{"formula": "hydroxylated m-ZrO₂(1̄11), bridging OH coverage 4.5 nm⁻²", "case": "tetrakis(dimethylamido)zirconium adsorbed on a full inhibitor layer of acetic acid (bound by AcOH + OH* → C2H3O2* + H2O; 4.5 per nm²), 1.33 nm² cell", "xc": "optB88-vdW//r2SCAN+rVV10", "remark": "not checked against measurements", "molecular ΔE_ads (negative for binding) [eV]": -1.19}
{"formula": "bare Ru(0001)", "case": "tricarbonyl(trimethylenemethane)ruthenium adsorbed on a full inhibitor layer of butanoic acid (bound by nPrCOOH → C4H7O2* + ½ H2; 6.3 per nm²), less one molecule per cell,, 1.57 nm² cell", "xc": "optB88-vdW//r2SCAN+rVV10", "remark": "not checked against measurements", "molecular ΔE_ads (negative for binding) [eV]": -0.47}
{"formula": "bare W(110)", "case": "bis(tert-butylimido)bis(dimethylamido)molybdenum adsorbed on a full inhibitor layer of butanethiol (bound by BuSH → C4H9S* + ½ H2; 6.1 per nm²), 1.48 nm² cell", "xc": "rev-vdW-DF2//r2SCAN+rVV10", "remark": "not checked against measurements", "molecular ΔE_ads (negative for binding) [eV]": -0.51}
{"formula": "bare TiN(100)", "case": "bis(ethylcyclopentadienyl)ruthenium adsorbed on a full inhibitor layer of pyrrole (bound by pyrrole → C4H4N* + ½ H2; 3.9 per nm²), 1.78 nm² cell", "xc": "rev-vdW-DF2//r2SCAN+rVV10", "remark": "not checked against measurements; its electronic state is in doubt", "molecular ΔE_ads (negative for binding) [eV]": -0.60}
{"formula": "amorphous SiO₂ with 4.1 OH/nm²", "case": "bis(N,N'-diisopropylacetamidinato)cobalt adsorbed, 1.45 nm² cell", "xc": "optB88-vdW//r2SCAN+rVV10", "remark": "not checked against measurements; one patch of a glass that a learned potential made; the slab has a lower form", "molecular ΔE_ads (negative for binding) [eV]": -1.87}
{"formula": "amorphous HfO₂ with 6.7 OH/nm²", "case": "HfCl4 adsorbed on a full inhibitor layer of 1,2,4-triazole (bound by triazole + OH* → C2H2N3* + H2O; 4.2 per nm²), 1.19 nm² cell", "xc": "r2SCAN+rVV10", "remark": "not checked against measurements; one patch of a glass that a learned potential made", "molecular ΔE_ads (negative for binding) [eV]": -1.40}
{"formula": "amorphous Si₃N₄ with 4.3 NH₂ and 4.3 NH per 100 Å² of surface", "case": "bis(ethylcyclopentadienyl)ruthenium adsorbed on a full inhibitor layer of 1,2-ethanedithiol (bound by ethanedithiol + NH2* → C2H5S2* + NH3; 3.4 per nm²), less one molecule per cell,, 1.16 nm² cell", "xc": "optB88-vdW//r2SCAN+rVV10", "remark": "not checked against measurements; one patch of a glass that a learned potential made; the reference layer relaxed to a lower form; the slab has a lower form", "molecular ΔE_ads (negative for binding) [eV]": -1.10}
{"formula": "amorphous Ta₂O₅ with 4.7 OH/nm²", "case": "MoCl5 adsorbed on a full inhibitor layer of butanethiol (bound by BuSH + OH* → C4H9S* + H2O; 3.1 per nm²), less one molecule per cell,, 1.27 nm² cell", "xc": "r2SCAN+rVV10", "remark": "not checked against measurements; one patch of a glass that a learned potential made; the slab has a lower form", "molecular ΔE_ads (negative for binding) [eV]": -1.50}
{"formula": "bare Cu(111)", "case": "bis(ethylbenzene)molybdenum adsorbed, 1.48 nm² cell", "xc": "r2SCAN+rVV10", "remark": "a structure isn't fully relaxed; crowded by its periodic images; the adsorbed molecule is an ion", "molecular ΔE_ads (negative for binding) [eV]": -1.61}
{"formula": "amorphous MoO3 with 4.1 OH per nm² (a model of molybdenum's native oxide)", "case": "MoO2Cl2 adsorbed on a full inhibitor layer of ethanol (bound by EtOH + OH* → C2H5O* + H2O; 3.4 per nm²), 1.46 nm² cell", "xc": "optB88-vdW//r2SCAN+rVV10", "remark": "not checked against measurements; one patch of a glass that a learned potential made", "molecular ΔE_ads (negative for binding) [eV]": -0.86}
{"formula": "clean Co(0001) surface", "case": "H2O adsorbed on a full inhibitor layer of (dimethylamino)trimethylsilane (bound by SiMe3(NMe2) → SiC5H14N* + ½ H2; 2.0 per nm²), 1.47 nm² cell", "xc": "optB88-vdW//r2SCAN+rVV10", "remark": "r2SCAN+rVV10 missed its lab check on layers' densities and losses", "molecular ΔE_ads (negative for binding) [eV]": -0.45}
{"formula": "Si₀.₅Ge₀.₅(100):OH,H with OH on Si and H on Ge in each dimer, alternating sides along the row", "case": "bis(ethylcyclopentadienyl)ruthenium adsorbed on a full inhibitor layer of (dimethylamino)trimethylsilane (bound by SiMe3(NMe2) + H* → SiC3H9* + C2H7N; 3.3 per nm²), 1.22 nm² cell", "xc": "r2SCAN+rVV10", "remark": "not checked against measurements; one random arrangement of the alloy", "molecular ΔE_ads (negative for binding) [eV]": -0.57}
{"formula": "F-terminated amorphous Al₂O₃ (7.2 F nm⁻²)", "case": "tetrakis(dimethylamido)hafnium adsorbed on a full inhibitor layer of (dimethylamino)trimethylsilane (bound by SiMe3(NMe2) → SiMe3(NMe2)*; 0.9 per nm²), 1.11 nm² cell", "xc": "optB88-vdW//r2SCAN+rVV10", "remark": "not checked against measurements; crowded by its periodic images; includes a rearrangement of the surface; one patch of a glass that a learned potential made; the slab has a lower form", "molecular ΔE_ads (negative for binding) [eV]": -1.34}
{"formula": "clean Pt(111) surface", "case": "MoO2Cl2 adsorbed on a full inhibitor layer of butanal (bound by butanal → C4H7O* + ½ H2; 5.4 per nm²), less one molecule per cell,, 1.67 nm² cell", "xc": "rev-vdW-DF2//r2SCAN+rVV10", "remark": "not checked against measurements; it binds more strongly between the inhibitors; the reference layer relaxed to a lower form", "molecular ΔE_ads (negative for binding) [eV]": -0.31}
{"formula": "clean Mo(110) surface", "case": "H2 adsorbed on a full inhibitor layer of butanoic acid (bound by nPrCOOH → C4H7O* + O* + ½ H2; 3.9 per nm²), 1.54 nm² cell", "xc": "RPBE//r2SCAN+rVV10", "remark": "r2SCAN+rVV10 missed its lab check on layers' densities and losses", "molecular ΔE_ads (negative for binding) [eV]": 0.37}
{"formula": "wurtzite CoO(0001) with 5.7 bridging OH per nm² (a model of cobalt's native oxide)", "case": "tetrakis(dimethylamido)hafnium adsorbed on a full inhibitor layer of butylphosphonic acid (bound by BuPO3H2 → PC4H10O3* + H*; 2.8 per nm²), 1.40 nm² cell", "xc": "rev-vdW-DF2//r2SCAN+rVV10", "remark": "not checked against measurements; this method nearly closes the oxide's gap", "molecular ΔE_ads (negative for binding) [eV]": -0.86}